RPBE//rev-vdW-DF2 predicts that the reaction CH3CH2CH2CH2* → CH3CH2CHCH2* + H* on Ru(10-15) has an activation barrier from the adsorbed reactant of 0.09 eV.

RPBE//rev-vdW-DF2 gives CHCHC(O)CHCHC* → CCHCHC(O)CHC* + H* on Mo(110) an activation barrier from the adsorbed reactant of 0.78 eV.